Calculated properties

WMoS3Se, sheet, +1.6% uniaxial strain in its plane, at right angles to a shortest lattice vector, other dimensions held | Stillinger-Weber (force field) | strain-induced change in total energy: 2.605 meV atom⁻¹ | uniaxial stress (tension positive): 1.773 N/m
cubic Tl₂TeCl₆ in #225, -1% [001] uniaxial strain | DFT (LDA) | strain-induced change in total energy: 0.216 meV atom⁻¹ | σ_uniaxial (tensile > 0): -0.231 GPa
Al2TaNbO8 in Cm, +1.2% biaxial strain in the (001) plane | DFT-PBEsol | strain-induced change in total energy: 4.034 meV atom⁻¹ | average in-plane stress (σxx + σyy)/2 (tensile > 0): 4.466 GPa
2H-SiC in #186, uniaxial strain ∥ [0001]: -1.5%, transverse dimensions constant | non-SCC DFTB (tight binding) | strain-induced change in total energy: 4.055 meV atom⁻¹ | σ_uniaxial (tensile > 0): -8.483 GPa
tetragonal YCu₄Al₈ in #139, -1.5% [110] uniaxial strain | PET-OMAD-S (machine-learned potential) | strain-induced change in total energy: 1.513 meV atom⁻¹ | σ_uniaxial (tensile > 0): -2.235 GPa
AlB2-type ScB2 in P6/mmm, +1% uniaxial strain along [11-20] | SevenNet-l3i5 (machine-learned potential) | strain-induced change in total energy: 1.067 meV atom⁻¹ | σ_uniaxial (tensile > 0): 3.385 GPa
brookite (TiO₂), biaxially strained by -1.5% in the (100) plane | rigid-ion Morse (force field) | strain-induced change in total energy: 5.847 meV atom⁻¹ | average in-plane stress (σxx + σyy)/2 (tensile > 0): -5.899 GPa
tetragonal MgZn₃O₄ in #121, (001)-plane biaxial strain: +3%, cell clamped out of plane | rigid-ion Morse (force field) | strain-induced change in total energy: 17.99 meV atom⁻¹ | average in-plane stress (σxx + σyy)/2 (tensile > 0): 7.592 GPa
orthorhombic HfTiO₄ in #47, strained +6.75% in shear between [100] and [001] | PET-OMat-S (machine-learned potential) | strain-induced change in total energy: 16.72 meV atom⁻¹ | τ: 6.740 GPa
TaNb3C2N2 in I4/mmm, -1.5% biaxial strain in the (001) plane | DFT (r2SCAN) (remark: doubtful) | strain-induced change in total energy: 12.77 meV atom⁻¹
Ag2CuSn in Pmm2, +4.5% shear strain between [001] and [100] | PET-OMAD-S (machine-learned potential) | strain-induced change in total energy: 3.695 meV atom⁻¹ | τ: 1.460 GPa
trigonal AuCuSn₂ in #156, uniaxial strain ∥ [0001]: +2%, transverse dimensions constant | DFT (r2SCAN) (remark: doubtful) | strain-induced change in total energy: 4.117 meV atom⁻¹
WTe₂, free-standing 2D crystal, uniaxial strain εyy = +2%, y in-plane and ⊥ shortest lattice vector | MACE-MPA-0 (machine-learned potential) | strain-induced change in total energy: 3.954 meV atom⁻¹ | uniaxial stress (tension positive): 1.713 N/m
LaAgOS in P3m1, +1.6% biaxial strain in the (0001) plane | PET-OMat-S (machine-learned potential) | strain-induced change in total energy: 7.311 meV atom⁻¹ | average in-plane stress (σxx + σyy)/2 (tensile > 0): 3.183 GPa
orthorhombic HfZr₃O₈ in #21, biaxially strained by +0.75% in the (001) plane | MACE-MPA-0 (machine-learned potential) | strain-induced change in total energy: 0.908 meV atom⁻¹ | average in-plane stress (σxx + σyy)/2 (tensile > 0): 1.302 GPa
tetragonal Pb₂FeNbO₆ in #123, uniaxial strain ∥ [001]: +2%, transverse dimensions constant | SevenNet-0 (machine-learned potential) (remark: not the ground state) | strain-induced change in total energy: 3.298 meV atom⁻¹ | σ_uniaxial (tensile > 0): 3.837 GPa
kesterite Cu₂MgSnS₄, (001)-plane biaxial strain: +3%, cell clamped out of plane | DFT-PBE | strain-induced change in total energy: 14.47 meV atom⁻¹ | average in-plane stress (σxx + σyy)/2 (tensile > 0): 3.551 GPa
monoclinic W₄Se₅S₃ in #8, biaxially strained by -2.4% in the (100) plane | GFN1-xTB (tight binding) | strain-induced change in total energy: 14.87 meV atom⁻¹ | average in-plane stress (σxx + σyy)/2 (tensile > 0): -5.707 GPa
rhombohedral NaAuC₂N₂ in #148, biaxially strained by +0.5% in the (0001) plane | DFT (r2SCAN) | strain-induced change in total energy: 0.015 meV atom⁻¹ | average in-plane stress (σxx + σyy)/2 (tensile > 0): 0.173 GPa
rhombohedral CoFe in #166, -1.5% [0001] uniaxial strain | PET-OMat-S (machine-learned potential) | strain-induced change in total energy: 1.754 meV atom⁻¹ | σ_uniaxial (tensile > 0): -3.257 GPa
cubic GeTiO₄ in #216, biaxially strained by -1.5% in the (001) plane | rigid-ion Morse (force field) | strain-induced change in total energy: 2.382 meV atom⁻¹ | average in-plane stress (σxx + σyy)/2 (tensile > 0): -1.163 GPa
monoclinic Pb₂Sn₈Se₅Te₅ in #8, (001)-plane biaxial strain: -2.4%, cell clamped out of plane | DFT-PBEsol | strain-induced change in total energy: 12.25 meV atom⁻¹ | average in-plane stress (σxx + σyy)/2 (tensile > 0): -3.033 GPa
monoclinic PtPd₂NiGe₄ in #6, (001)-plane biaxial strain: +1%, cell clamped out of plane | PET-OMat-S (machine-learned potential) | strain-induced change in total energy: 2.813 meV atom⁻¹ | average in-plane stress (σxx + σyy)/2 (tensile > 0): 2.745 GPa
BaSrHgAs2 in P3m1, +1.5% uniaxial strain along [1-100] | PET-MAD-S 1.6 (machine-learned potential) | strain-induced change in total energy: 0.998 meV atom⁻¹ | σ_uniaxial (tensile > 0): 0.682 GPa
monoclinic Mn₂CoNi in #10, biaxially strained by -1.2% in the (001) plane | SevenNet-0 (machine-learned potential) | strain-induced change in total energy: 3.155 meV atom⁻¹ | average in-plane stress (σxx + σyy)/2 (tensile > 0): -4.146 GPa
C, free-standing 2D crystal, uniaxial strain εyy = +4%, y in-plane and ⊥ shortest lattice vector | DFT-PBEsol | strain-induced change in total energy: 42.09 meV atom⁻¹ | uniaxial stress (tension positive): 12.59 N/m
InS, free-standing 2D crystal, +3.2% in-plane uniaxial strain perpendicular to the shortest lattice vector, other dimensions fixed | DFT-PBEsol | strain-induced change in total energy: 5.985 meV atom⁻¹ | uniaxial stress (tension positive): 1.878 N/m
ZrSiO4 in Imm2, +3.6% shear strain between [100] and [001] | PET-OMat-S (machine-learned potential) | strain-induced change in total energy: 1.612 meV atom⁻¹ | τ: 0.612 GPa
tetragonal Na₈IrPtO₈ in #83, uniaxial strain ∥ [110]: +3.6%, transverse dimensions constant | DFT-PBEsol | strain-induced change in total energy: 4.170 meV atom⁻¹ | σ_uniaxial (tensile > 0): 2.773 GPa
WPO5 in Pnma, +1% biaxial strain in the (001) plane | DFT-PBEsol | strain-induced change in total energy: 1.670 meV atom⁻¹ | average in-plane stress (σxx + σyy)/2 (tensile > 0): 2.090 GPa
orthorhombic GeSi₂O₆ in #21, biaxially strained by -0.5% in the (001) plane | PET-MAD-S 1.6 (machine-learned potential) | strain-induced change in total energy: 0.280 meV atom⁻¹ | average in-plane stress (σxx + σyy)/2 (tensile > 0): -0.615 GPa
tetragonal Pb₂Sn₂TeSSe₂ in #123, biaxially strained by +1.5% in the (100) plane | PET-OMat-S (machine-learned potential) | strain-induced change in total energy: 2.999 meV atom⁻¹ | average in-plane stress (σxx + σyy)/2 (tensile > 0): 1.005 GPa